Calculated properties

We ran GGA-PBEsol on Ca2Ba2P2O (space group I4/mmm, tetragonal) and found that its lowest optical phonon at the zone centre (negative if imaginary) is 71.21 cm⁻¹, its mean lattice thermal conductivity at 300 K is 3.883 W/(m K), its lattice thermal conductivity across the c axis at 300 K is 4.630 W/(m K), its lattice thermal conductivity along the c axis at 300 K is 2.390 W/(m K) and its mean lattice thermal conductivity at 300 K with a single isotope of each element is 3.910 W/(m K).
We ran GGA-PBEsol on cadmium hafnium antimonide (CdHfSb) (space group P4/nmm, tetragonal) and found that its lowest optical phonon at the zone centre (negative if imaginary) is 69.67 cm⁻¹.
We ran r²SCAN on AgZnPO4 (space group I-4) (+1.6% biaxial strain in the (001) plane) and found that its lowest optical phonon at the zone centre (negative if imaginary) is 74.07 cm⁻¹, its mean electronic relative permittivity is 2.908, its long-wavelength refractive index (mean over directions) is 1.705 and its birefringence (extraordinary less ordinary index) is -0.022.
When barium strontium titanium sulfide (BaSrTiS4) (space group P2_1/m, monoclinic) is calculated with r²SCAN, the lowest optical phonon at the zone centre (negative if imaginary) is -27.90 cm⁻¹, the mean electronic relative permittivity is 4.771 and the long-wavelength refractive index (mean over directions) is 2.184.
When mercury oxide (HgO) (space group P3_221, trigonal) (biaxial ε_∥ = +4.5%, (11-20) plane) is calculated with r2SCAN+D3(BJ), the lowest optical phonon at the zone centre (negative if imaginary) is 32.12 cm⁻¹.
When alpha-Ta2C (space group P-3m1) (+3.6% shear strain between [11-20] and [1-100]) is calculated with HISS, the lowest optical phonon at the zone centre (negative if imaginary) is 126.2 cm⁻¹.
We ran GGA-PBEsol on wolframite-type ScNbO4 (space group P2/c) (+1% biaxial strain in the (001) plane) and found that its lowest optical phonon at the zone centre (negative if imaginary) is 134.2 cm⁻¹, its mean electronic relative permittivity is 5.454 and its long-wavelength refractive index (mean over directions) is 2.335.
When Ag2GaBO4 (space group I-4) is calculated with LDA, the lowest optical phonon at the zone centre (negative if imaginary) is 55.06 cm⁻¹.
When ScCd2 intermetallic (space group P6/mmm, hexagonal) is calculated with PET-OMAD-S (machine-learned potential), the lowest optical phonon at the zone centre (negative if imaginary) is 62.56 cm⁻¹.
When calcium indium oxide (Ca3In2O6) (space group I4/mmm, tetragonal) is calculated with r2SCAN+D3(BJ), the lowest optical phonon at the zone centre (negative if imaginary) is -153.7 cm⁻¹, the mean electronic relative permittivity is 3.870, the long-wavelength refractive index (mean over directions) is 1.967 and the birefringence (extraordinary less ordinary index) is -0.046.
We ran Tersoff (force field) on SC16 GaAs (space group Pa-3) (+2% uniaxial strain along [001]) and found that its lowest optical phonon at the zone centre (negative if imaginary) is 72.49 cm⁻¹.
When Pd3Sn intermetallic (space group Pmmn, orthorhombic) is calculated with PET-OMAD-S (machine-learned potential), the lowest optical phonon at the zone centre (negative if imaginary) is 73.67 cm⁻¹.
When titanium tin selenide (TiSn2Se6) (space group C2/m, monoclinic) (-3.6% uniaxial deformation along [010]) is calculated with LDA, the lowest optical phonon at the zone centre (negative if imaginary) is 34.98 cm⁻¹.
When SnGe6C (space group P3m1, trigonal) is calculated with GGA-PBEsol, the lowest optical phonon at the zone centre (negative if imaginary) is 39.89 cm⁻¹.
When niobium germanide (Nb7Ge) (space group Pm-3, cubic) is calculated with HSE, the lowest optical phonon at the zone centre (negative if imaginary) is 120.0 cm⁻¹.
We ran r²SCAN on CdCu2SiSe4 (space group Pmn2_1, orthorhombic) (-1% uniaxial deformation along [100]) and found that its lowest optical phonon at the zone centre (negative if imaginary) is 40.98 cm⁻¹.
When gallium chloride (GaCl3) (space group P-1, triclinic) (under an applied pressure of 1.5 GPa) is calculated with r2SCAN+D3(BJ), the lowest optical phonon at the zone centre (negative if imaginary) is 54.37 cm⁻¹.
We ran r²SCAN on Cu2ScInO2Te2 (space group P4mm, tetragonal) and found that its lowest optical phonon at the zone centre (negative if imaginary) is 12.96 cm⁻¹.
We ran HSE on Al2In3P4Sb (space group Imm2, orthorhombic) (under uniaxial strain of +1.6% in the [100] direction, other dimensions fixed) and found that its lowest optical phonon at the zone centre (negative if imaginary) is 48.41 cm⁻¹.
When GeSc2STe3 (space group R3m, rhombohedral) (biaxial ε_∥ = +0.5%, (0001) plane) is calculated with r2SCAN+rVV10, the lowest optical phonon at the zone centre (negative if imaginary) is 35.34 cm⁻¹.
When La2NiCu intermetallic (space group Amm2, orthorhombic) is calculated with GGA-PBEsol, the lowest optical phonon at the zone centre (negative if imaginary) is 70.56 cm⁻¹, the electron-phonon coupling constant λ is 1.072 and the electrons' mean free path at 300 K is 1.758 nm.
When NbPd (space group Pmma) (on the lattice of VPd) is calculated with MACE-MPA-0 (machine-learned potential), the lowest optical phonon at the zone centre (negative if imaginary) is 79.11 cm⁻¹.
We ran Stillinger-Weber (force field) on Hg4Se3Te (space group R3m, rhombohedral) (biaxially strained by +2.4% in the (11-20) plane, cell otherwise fixed) and found that its lowest optical phonon at the zone centre (negative if imaginary) is 28.78 cm⁻¹.
When zinc mercury telluride (ZnHgTe2) (space group P3m1, trigonal) (biaxially strained by +3% in the (11-20) plane, cell otherwise fixed) is calculated with r²SCAN, the lowest optical phonon at the zone centre (negative if imaginary) is 20.77 cm⁻¹.